Relaxed structures from a DFT study of Hf on Si's site near the interface of HfO2 on Si(001)

They can include metastable forms and reference structures, such as a clean host or a free molecule. Learned potentials proposed many of the starting structures, and made any amorphous part.

A periodic cell (H8Hf79O180Si207, charge -1, net moment 1 μB), relaxed in HSE06:
474
Lattice="10.8885 10.8885 0 -10.8885 10.8885 0 -0.3885 -0.5417 31.6355" pbc="T T T"
O 1.712 9.465 -0.002
O 1.372 20.3 0.205
O 1.194 4.15 0.279
Si 0.384 10.396 0.311
O 1.197 15.03 0.321
Si 7.679 8.436 0.423
Si 0.188 21.412 0.437
Si -3.187 8.413 0.512
Si 5.411 10.744 0.471
Si 2.417 3.092 0.578
Si -5.521 10.77 0.56
Si 2.424 13.969 0.568
Si 0.009 5.225 0.652
Si 2.545 8.23 0.697
Si -3.48 14.266 0.651
Si -5.088 16.027 0.703
Si -0.004 16.085 0.681
Si 2.41 19.153 0.746
O -4.076 9.87 0.76
Si 7.474 14.092 0.786
Si 5.868 15.881 0.754
Si -1.241 9.241 1.482
Si 1.255 1.346 1.726
Si 9.363 9.514 1.732
Si 1.247 12.19 1.67
Si -4.59 12.55 1.7
Si -1.554 4.069 1.948
Si 3.961 4.218 1.921
Si 6.721 6.869 1.936
Si 3.997 9.53 1.941
Si 6.564 12.255 1.892
Si -1.595 14.929 1.925
Si 3.994 15.009 1.944
Si -4.176 6.814 1.962
Si 1.176 6.804 1.952
Si -6.939 9.5 1.971
Si 1.153 17.651 1.989
Hf -3.082 10.67 2.691
Si -0.201 13.448 3.139
Si -0.142 2.643 3.177
Si -0.203 8.132 3.249
Si -8.333 10.921 3.22
Si 2.56 10.917 3.193
Si 8.042 10.897 3.152
Si -0.245 19.054 3.231
Si -2.831 5.475 3.335
Si 2.594 5.514 3.27
Si -5.634 8.077 3.314
Si 5.328 8.169 3.299
Si 5.225 13.565 3.314
Si -5.744 13.692 3.322
Si 2.575 16.314 3.294
Si -2.834 16.377 3.304
Si 1.216 4.063 4.538
Si 1.167 9.548 4.546
Si -1.612 12.117 4.469
Si 1.162 14.876 4.505
Si 6.703 9.552 4.58
Si -7.004 12.236 4.641
Si 3.876 12.218 4.647
Si 9.377 12.222 4.57
Si -4.247 14.983 4.603
Si 6.634 14.958 4.605
Si 1.165 20.423 4.552
Si -1.506 6.818 4.682
Si 3.929 6.838 4.65
Si -4.287 9.443 4.657
Si -1.501 17.702 4.67
Si 3.878 17.661 4.664
Si -0.124 5.415 5.947
Si 2.527 8.195 5.943
Si -0.216 10.885 5.909
Si 5.297 10.868 5.946
Si -2.862 13.558 5.882
Si 8.01 13.588 5.936
Si -0.132 16.274 5.928
Si 2.531 2.721 5.965
Si 5.28 5.44 5.976
Si -2.91 8.139 6.01
Si 8.006 8.18 5.977
Si -5.626 10.854 5.962
Si 10.708 10.867 5.95
Si 2.505 13.587 5.96
Si 5.267 16.299 5.986
Si 2.512 19.059 5.952
Si 1.169 1.352 7.303
Si -1.513 4.063 7.286
Si 3.91 4.071 7.325
Si -4.255 6.77 7.337
Si 1.21 6.791 7.318
Si 6.638 6.814 7.312
Si -7.003 9.517 7.307
Si -1.532 9.516 7.316
Si 3.918 9.517 7.294
Si 9.363 9.517 7.339
Si -4.243 12.232 7.283
Si 1.15 12.213 7.291
Si 6.644 12.232 7.312
Si -1.535 14.935 7.261
Si 3.889 14.936 7.324
Si 1.191 17.655 7.313
Si -2.876 5.412 8.648
Si -8.357 10.873 8.646
Si 2.545 10.876 8.628
Si -0.184 13.594 8.645
Si -2.872 16.318 8.617
Si -0.178 2.709 8.663
Si 2.559 5.431 8.696
Si -5.64 8.143 8.654
Si -0.181 8.141 8.667
Si 5.257 8.149 8.662
Si -2.902 10.87 8.673
Si 7.989 10.87 8.693
Si -5.607 13.578 8.659
Si 5.268 13.577 8.675
Si 2.551 16.31 8.694
Si -0.178 19.016 8.676
Si -1.529 1.358 10.025
Si -4.237 4.074 9.994
Si 1.181 4.054 10.039
Si -6.961 6.782 10.04
Si -1.534 6.762 10.026
Si 3.934 6.785 10.046
Si -9.689 9.505 10.002
Si -4.289 9.499 10.017
Si 1.21 9.507 9.99
Si 6.6 9.5 10.034
Si -7.002 12.218 10.007
Si -1.532 12.245 10.01
Si 3.881 12.211 10.016
Si 1.17 14.934 10.031
Si -4.233 14.977 9.973
Si -1.542 17.646 10.026
Si -0.144 -0.009 11.348
Si -0.139 10.885 11.333
Si -2.877 13.643 11.341
Si -2.879 2.747 11.359
Si 2.54 2.679 11.393
Si -5.592 5.401 11.38
Si -0.17 5.416 11.408
Si 5.303 5.399 11.378
Si -2.948 8.094 11.355
Si 7.941 8.091 11.363
Si -8.333 8.154 11.37
Si 2.556 8.157 11.369
Si -5.667 10.857 11.377
Si 5.219 10.856 11.388
Si 2.534 13.567 11.392
Si -0.173 16.3 11.403
Si -1.539 9.496 12.578
Si 9.345 9.492 12.59
Si -4.312 12.32 12.616
Si 6.573 12.314 12.63
Si 3.934 4.032 12.715
Si 1.24 6.772 12.723
Si 3.928 14.92 12.715
Si 1.235 17.657 12.719
Si 1.189 1.325 12.788
Si -1.528 4.063 12.791
Si -4.268 6.734 12.797
Si 6.62 6.731 12.803
Si -7.011 9.49 12.784
Si 3.875 9.487 12.79
Si 1.186 12.213 12.786
Si -1.531 14.949 12.787
Si -2.908 10.934 13.796
Si 7.977 10.929 13.806
Si -0.204 8.151 13.947
Si -0.205 19.034 13.951
Si 2.642 5.409 14.086
Si -5.675 8.086 14.132
Si 5.212 8.082 14.137
Si -5.623 13.584 14.121
Si 5.26 13.586 14.124
Si 2.636 16.297 14.086
Si -0.133 2.725 14.161
Si -2.899 5.375 14.196
Si -8.354 10.858 14.187
Si 2.531 10.86 14.188
Si -0.136 13.614 14.159
Si -2.897 16.259 14.197
Si -4.219 9.598 15.137
Si 6.667 9.593 15.144
Si -1.654 1.32 15.289
Si -1.655 12.208 15.287
Si -1.429 6.773 15.394
Si -9.777 9.416 15.417
Si 1.11 9.42 15.419
Si -1.429 17.656 15.399
Si 1.303 4.092 15.502
Si -6.931 12.194 15.546
Si 3.952 12.195 15.548
Si 1.296 14.981 15.503
Si -4.303 4.027 15.586
Si -6.975 6.719 15.616
Si 3.917 6.716 15.625
Si -4.301 14.913 15.588
Si -2.787 8.349 16.418
Si 8.1 8.343 16.421
Si -0.578 10.597 16.55
Si 10.312 10.592 16.544
Si 1.976 7.612 16.635
Si 1.975 18.499 16.637
Si 0.325 5.864 16.695
Si -5.343 10.877 16.735
Si 5.543 10.879 16.734
Si 0.323 16.751 16.705
Si -3.216 13.18 16.761
Si 7.671 13.182 16.76
Si 2.907 2.964 16.874
Si 2.9 13.854 16.875
Si 5.138 5.198 17.096
Si 5.131 16.09 17.086
O -1.727 9.49 17.189
O 9.164 9.484 17.189
O -3.921 7.654 17.308
O 6.973 7.652 17.322
O -4.261 12.001 17.303
O 6.624 12.004 17.3
O 4.029 4.009 17.559
O 4.021 14.905 17.552
O -0.308 0.408 18.009
H -2.524 2.834 17.954
H 2.166 8.036 18.039
O -5.895 9.904 17.951
O 4.995 9.906 17.951
O -0.316 11.305 18.014
H -2.521 13.719 17.954
H 2.175 18.924 18.04
O -0.037 5.41 18.2
O -0.039 16.3 18.212
O 2.343 2.317 18.263
O 2.337 13.214 18.268
O 5.729 5.748 18.521
O -5.169 5.757 18.51
Hf -4.918 7.995 19.016
Hf 5.978 7.993 19.03
Hf -1.681 10.234 19.302
Hf 9.219 10.219 19.297
Hf 0.987 1.388 19.436
O -3.176 8.967 19.387
O 7.721 8.958 19.406
Hf 0.985 12.283 19.444
O -9.214 10.295 19.525
O 1.673 10.303 19.523
O -6.982 7.902 19.567
O 3.911 7.898 19.554
Hf -7.209 10.004 19.7
Hf 3.678 10.004 19.692
O -0.324 2.828 19.762
O -2.32 6.134 19.83
O -0.328 13.718 19.779
Hf -0.784 4.848 19.943
O -2.819 11.786 19.898
O 8.072 11.768 19.879
O -6.571 11.959 19.94
O 4.314 11.957 19.93
O -2.316 17.02 19.858
O 5.957 13.898 20.031
Hf -0.78 15.733 19.959
O -4.923 13.894 20.059
Hf -6.961 14.064 20.185
Hf 3.923 14.065 20.19
O -0.782 8.751 20.285
O -0.781 19.629 20.3
Hf -4.064 4.952 20.433
O 2.483 4.571 20.46
O 2.473 15.456 20.476
Hf -4.056 15.838 20.462
O -2.392 3.763 20.623
O -5.395 9.745 20.614
O 5.491 9.735 20.604
O -4.373 7.12 20.723
O 6.518 7.114 20.741
O -2.387 14.653 20.663
O -0.407 0.372 20.759
O -0.406 11.264 20.769
Hf -4.657 11.812 20.788
Hf 6.23 11.801 20.764
O 2.073 1.978 21.04
O 4.813 5.063 21.041
O 2.077 12.87 21.047
O 4.807 15.951 21.038
Hf 3.332 6.624 21.108
Hf 3.332 17.512 21.132
Hf -2.507 7.844 21.151
Hf -2.508 18.729 21.178
Hf -1.683 2.003 21.357
Hf -1.681 12.889 21.389
O 0.345 5.269 21.514
O 1.516 7.645 21.537
Hf -10.042 9.571 21.46
Hf 0.853 9.58 21.458
O 0.335 16.16 21.537
O -7.955 10.068 21.619
O 2.941 10.074 21.614
O 1.51 18.529 21.569
O -3.231 9.862 21.86
O 7.628 9.862 21.882
O -3.572 12.811 22.224
O 7.315 12.822 22.176
O -6.885 13.793 22.215
O 4.028 13.779 22.219
Hf 1.663 3.81 22.263
O -6.465 7.675 22.31
O 4.417 7.672 22.307
Hf 1.659 14.701 22.276
O -1.742 6.345 22.39
O -1.759 17.229 22.428
O -0.23 2.824 22.536
O -3.987 4.924 22.475
O -3.999 15.8 22.514
O -5.664 11.363 22.639
O 5.243 11.367 22.623
O -0.221 13.708 22.555
Hf -5.17 9.111 22.729
Hf 5.702 9.107 22.743
Hf -7.703 11.753 22.721
Hf 3.196 11.76 22.72
O -0.685 8.729 22.828
O -0.708 19.615 22.844
O 3.026 5.464 22.895
O 3.025 16.333 22.92
Hf 0.165 6.763 22.966
Hf 0.153 17.646 22.998
O -3.46 7.947 23.225
O 7.412 7.949 23.249
O -9.828 10.644 23.243
Hf -5.904 15.436 23.198
Hf 5.004 15.424 23.198
O 1.087 10.649 23.25
O -1.638 11.646 23.406
O 9.225 11.649 23.385
O 2.032 2.254 23.656
Hf -2.254 9.748 23.699
Hf 8.616 9.749 23.711
O 2.044 13.151 23.667
O 0.875 5.049 24.034
Hf -3.03 5.993 23.994
Hf -3.048 16.879 24.039
Hf 0.202 1.486 24.066
Hf -4.102 12.359 24.142
Hf 0.222 12.374 24.092
Hf 6.783 12.381 24.09
O 0.856 15.927 24.062
O 1.644 7.746 24.296
O 1.62 18.615 24.333
O -4.178 10.349 24.357
O 6.676 10.361 24.402
O -5.079 14.062 24.404
O 5.938 14.121 24.385
O -5.125 5.984 24.474
O 5.746 5.964 24.534
O 3.338 10.643 24.462
O -7.604 10.652 24.488
O -5.902 8.601 24.725
O 4.989 8.58 24.744
O -0.94 6.638 24.811
O -0.958 17.524 24.845
Hf 2.612 6.031 24.913
O 3.631 4.278 25.018
Hf 2.595 16.881 24.955
O 3.681 15.156 25.065
O -2.324 4.404 25.208
Hf -9.272 9.582 25.241
Hf 1.688 9.592 25.231
O -2.354 15.293 25.273
O 0.277 2.864 25.525
O 5.162 12.215 25.612
O 0.253 13.749 25.552
Hf -0.357 4.797 25.749
O -2.041 9.597 25.695
O 8.845 9.607 25.699
O -5.701 12.152 25.676
O -3.208 7.03 25.816
O -10.181 11.3 25.766
O 0.778 11.304 25.783
O -2.901 12.403 25.799
O 7.996 12.407 25.755
Hf -0.358 15.697 25.795
O -3.226 17.93 25.842
Hf -6.162 10.24 25.906
Hf 4.804 10.268 25.884
Hf -5.187 7.234 26.043
Hf 5.694 7.256 26.107
Hf -6.47 13.903 26.262
O -7.199 6.844 26.442
Hf 4.426 13.906 26.366
O 1.427 5.661 26.515
O 3.671 6.832 26.462
Hf -1.446 7.76 26.546
O 0.372 8.715 26.646
O 1.437 16.564 26.566
Hf -1.464 18.658 26.568
O 0.318 19.639 26.692
O -7.899 9.516 26.775
O 3.087 9.497 26.755
Hf -3.049 3.282 26.875
O -4.903 4.175 26.896
O -4.94 14.974 26.934
O -4.707 9.15 27.008
O 6.243 9.184 27.036
Hf -3.037 14.153 26.954
Hf 0.504 1.816 27.336
O 2.606 2.639 27.325
Hf -2.814 10.714 27.347
Hf 8.014 10.759 27.297
O 2.574 13.589 27.327
O -1.065 3.382 27.353
Hf 0.549 12.722 27.365
O -1.049 14.3 27.406
O -0.944 5.983 27.504
O -0.964 16.897 27.531
O -1.064 0.503 27.849
O -1.01 11.393 27.847
O -6.364 11.099 28.027
O 4.536 11.183 27.951
O 7.139 12.585 28.029
Hf 2.371 6.596 28.086
O -4.734 6.716 28.076
O 6.13 6.704 28.119
O -3.729 12.525 28.101
O -1.879 8.902 28.178
O 8.892 8.892 28.216
Hf 2.475 17.617 28.155
O -9.469 11.102 28.542
O 1.505 11.103 28.516
O 3.72 5.177 28.563
Hf 0.008 9.707 28.624
O 3.764 16.156 28.642
O -3.018 4.322 28.74
Hf -0.117 20.616 28.72
Hf -7.848 9.918 28.812
Hf 3.17 9.896 28.789
O 4.786 13.827 28.779
O -3.068 15.196 28.771
Hf -4.992 4.868 28.898
O 1.7 8.409 28.893
Hf -5.032 15.74 28.921
Hf -0.713 4.611 29.018
O -6.804 8.169 28.974
O -6.076 13.765 28.985
Hf -0.649 15.556 29.048
O 1.535 19.362 28.996
O 0.6 2.946 29.058
Hf -4.814 8.482 29.057
O 0.625 13.882 29.086
Hf 2.594 3.53 29.157
O 1.28 5.309 29.186
Hf 6.422 8.458 29.184
O -3.909 10.326 29.156
O 6.967 10.432 29.169
Hf 2.595 14.51 29.157
O 1.314 16.279 29.205
O 4.447 8.458 29.275
Hf -5.182 11.968 29.337
Hf 5.668 12.032 29.287
O 7.54 7.403 30.536
O -0.529 10.191 30.463
O -3.936 7.585 30.591
O 10.226 10.268 30.553
O -6.292 10.38 30.555
O 4.498 10.893 30.688
O -5.474 4.834 30.814
O -8.123 13.232 30.779
H -3.617 13.38 30.821
O 2.807 13.36 30.771
O -5.623 15.968 30.798
O -1.075 5.122 30.895
H 7.287 13.194 30.944
O -1.052 16.017 30.919
H 2.672 17.949 31.217
H 2.849 6.914 31.264
O 6.141 9.066 31.621
